First-principles data

Task: estimate the DFT-r2SCAN result for an In atom (bonded to 5 O; 3.81 Å from the defect) at interstitial H (charge -1; as a hydroxyl; nearest metals Ga at 2.4 Å, Ga at 2.5 Å, In at 2.5 Å, Ga at 3.3 Å and Ga at 3.5 Å) in amorphous mixed oxide of indium, gallium and zinc in the atomic proportions 1:4:1 (remark: such values missed their lab check, which had only other elements; a learned potential made the glass; the structure isn't a minimum in HSE06; metals trap two of the electrons, and in HSE06 such forms are almost never as stable as charge +1; includes a lasting rearrangement of the glass; the sign means little, as η is near 1).
Answer: quadrupole coupling C_Q of ¹¹⁵In 169 MHz and field-gradient asymmetry η 0.97

Q: What does HSE06 on r2SCAN geometries give for an In atom (bonded to 6 O at 2.07 to 2.32 Å) in amorphous In-Ga-Zn oxide (In:Ga:Zn = 3:2:1) (defect-free, quenched sample 6) (remark: such values missed their lab check, which had only other elements; a learned potential made the glass)?
A: The quadrupole coupling C_Q of ¹¹⁵In is -267 MHz.

Task: estimate the LAK on r2SCAN geometries result for an In atom (bonded to 5 O; 3.87 Å from the defect) at interstitial H (charge -1; as H on metal; nearest metals In at 1.9 Å, In at 2.0 Å, Zn at 2.7 Å, Ga at 2.9 Å and In at 3.4 Å) in amorphous mixed oxide of indium, gallium and zinc in the atomic proportions 3:1:1 (remark: such values missed their lab check, which had only other elements; a learned potential made the glass; usually not the lowest form at this charge).
Answer: quadrupole coupling C_Q of ¹¹⁵In 248 MHz

Q: What does DFT-r2SCAN give for an In atom (bonded to 5 O; 3.19 Å from the defect) at an O vacancy with one H 4.1 Å away (charge -1; as H on metal; the missing O was bonded to 1 In and 2 Ga; the metals nearest to the vacant site are In at 1.6 Å, In at 1.6 Å, In at 2.9 Å, In at 3.2 Å and Ga at 3.5 Å) in amorphous indium gallium oxide with an atomic In:Ga ratio of 2:1 (remark: such values missed their lab check, which had only other elements; a learned potential made the glass; metals trap two of the electrons, and in HSE06 such forms are almost never as stable as charge +1)?
A: The quadrupole coupling C_Q of ¹¹⁵In is 194 MHz and the field-gradient asymmetry η is 0.76.

Task: estimate the HSE06 on r2SCAN geometries result for an In atom (bonded to 6 O at 2.16 to 2.27 Å) in amorphous indium zinc oxide with an atomic In:Zn ratio of 1:2 (sample 3, generated by quenching, no defect introduced) (remark: such values missed their lab check, which had only other elements; a learned potential made the glass).
Answer: quadrupole coupling C_Q of ¹¹⁵In 107 MHz

Task: estimate the LAK on r2SCAN geometries result for an In atom (bonded to 5 O and 1 H; to 6 O without the defect; 2.07 Å from the defect) at an O vacancy holding one H (charge +1; as H on metal; the missing O was bonded to 1 In and 2 Ga; nearest metals Ga at 1.6 Å, In at 2.3 Å, Ga at 2.7 Å, Ga at 2.9 Å and Ga at 3.2 Å) in amorphous indium gallium oxide with an atomic In:Ga ratio of 1:5 (remark: such values missed their lab check, which had only other elements; a learned potential made the glass; includes a lasting rearrangement of the glass).
Answer: quadrupole coupling C_Q of ¹¹⁵In 82 MHz

Q: What does LAK on r2SCAN geometries give for an In atom (bonded to 6 O; 3.04 Å from the defect) at interstitial H (charge +1; as a hydroxyl; nearest metals Ga at 2.5 Å, In at 2.6 Å, In at 2.9 Å, In at 3.0 Å and In at 3.1 Å) in amorphous In-Ga oxide (In:Ga = 3:1) (remark: such values missed their lab check, which had only other elements; a learned potential made the glass)?
A: The quadrupole coupling C_Q of ¹¹⁵In is -305 MHz.

Task: estimate the HSE06 on r2SCAN geometries result for an In atom (bonded to 5 O and 1 H; to 6 O without the defect; 2.20 Å from the defect) at interstitial H (charge -1; as H on metal; nearest metals In at 2.1 Å, In at 2.2 Å, In at 2.4 Å, In at 2.5 Å and In at 3.2 Å) in a-In2O3 (remark: such values missed their lab check, which had only other elements; a learned potential made the glass; usually not the lowest form at this charge; includes a lasting rearrangement of the glass).
Answer: quadrupole coupling C_Q of ¹¹⁵In -206 MHz

Q: What does HSE06 on r2SCAN geometries give for an In atom (bonded to 4 O; to 5 O without the defect; 2.35 Å from the defect) at an O vacancy (charge 0; the missing O was bonded to 3 In and 1 Zn; nearest metals Zn at 1.6 Å, In at 2.1 Å, In at 2.3 Å, In at 2.8 Å and In at 2.9 Å) in amorphous mixed oxide of indium, gallium and zinc in the atomic proportions 5:1:6 (remark: such values missed their lab check, which had only other elements; a learned potential made the glass)?
A: The quadrupole coupling C_Q of ¹¹⁵In is 280 MHz.

Q: What does DFT-r2SCAN give for an In atom (bonded to 5 O at 2.09 to 2.22 Å) in amorphous mixed oxide of indium, gallium and zinc in the atomic proportions 10:1:1 (sample 7, generated by quenching, no defect introduced) (remark: such values missed their lab check, which had only other elements; a learned potential made the glass)?
A: The quadrupole coupling C_Q of ¹¹⁵In is -207 MHz and the field-gradient asymmetry η is 0.20.

Task: estimate the DFT-r2SCAN result for an In atom (bonded to 6 O; 2.83 Å from the defect) at two interstitial H from a split H2 (charge 0; as one H on metal and a hydroxyl; the metals nearest to either H are In at 1.8 Å, Zn at 2.3 Å, In at 2.6 Å, In at 2.8 Å and In at 3.2 Å) in amorphous indium zinc oxide with an atomic In:Zn ratio of 5:1 (remark: such values missed their lab check, which had only other elements; a learned potential made the glass; the sign means little, as η is near 1).
Answer: quadrupole coupling C_Q of ¹¹⁵In 235 MHz and field-gradient asymmetry η 0.93

Q: What does DFT-r2SCAN give for an In atom (bonded to 5 O; 3.34 Å from the defect) at an O vacancy holding one H (charge +1; as H on metal; the missing O was bonded to 3 In; nearest metals In at 1.7 Å, In at 2.0 Å, In at 3.3 Å, Zn at 3.5 Å and In at 3.6 Å) in amorphous In-Zn oxide (In:Zn = 2:1) (remark: such values missed their lab check, which had only other elements; a learned potential made the glass; includes a lasting rearrangement of the glass)?
A: The quadrupole coupling C_Q of ¹¹⁵In is -214 MHz and the field-gradient asymmetry η is 0.30.

Q: What does LAK on r2SCAN geometries give for an In atom (bonded to 6 O; 2.46 Å from the defect) at interstitial H (charge -1; as a hydroxyl; nearest metals In at 2.5 Å, In at 2.5 Å, Zn at 2.5 Å, In at 2.8 Å and In at 3.0 Å) in amorphous mixed oxide of indium, gallium and zinc in the atomic proportions 4:1:1 (remark: such values missed their lab check, which had only other elements; a learned potential made the glass; metals trap two of the electrons, and in HSE06 such forms are almost never as stable as charge +1; includes a lasting rearrangement of the glass; the sign means little, as η is near 1)?
A: The quadrupole coupling C_Q of ¹¹⁵In is -175 MHz.

Task: estimate the DFT-r2SCAN result for an In atom (neighbours O at 2.06, 2.06, 2.11, 2.22 and 2.25 Å; nearest metal Zn at 3.11 Å; 2.53 Å from the defect) at interstitial H (charge +1; as a hydroxyl; nearest metals Zn at 2.5 Å, In at 2.5 Å, In at 2.8 Å, In at 2.9 Å and Ga at 2.9 Å) in amorphous mixed oxide of indium, gallium and zinc in the atomic proportions 3:1:2 (remark: such values missed their lab check, which had only other elements; a learned potential made the glass).
Answer: quadrupole coupling C_Q of ¹¹⁵In 325 MHz and field-gradient asymmetry η 0.62

Task: estimate the LAK on r2SCAN geometries result for an In atom (bonded to 6 O; to 5 O without the defect; 2.58 Å from the defect) at interstitial H (charge +1; as a hydroxyl; nearest metals Ga at 2.4 Å, In at 2.6 Å, In at 2.7 Å, In at 3.0 Å and Ga at 3.1 Å) in amorphous indium gallium oxide with an atomic In:Ga ratio of 1:2 (remark: such values missed their lab check, which had only other elements; a learned potential made the glass).
Answer: quadrupole coupling C_Q of ¹¹⁵In 178 MHz

Task: estimate the HSE06 on r2SCAN geometries result for an In atom (bonded to 5 O; 2.70 Å from the defect) at an O vacancy (charge +2; the missing O was bonded to 2 In and 2 Zn; nearest metals In at 2.2 Å, Zn at 2.3 Å, Zn at 2.5 Å, In at 2.7 Å and Zn at 2.9 Å) in amorphous indium zinc oxide with an atomic In:Zn ratio of 1:1 (remark: such values missed their lab check, which had only other elements; a learned potential made the glass; includes a lasting rearrangement of the glass).
Answer: quadrupole coupling C_Q of ¹¹⁵In -166 MHz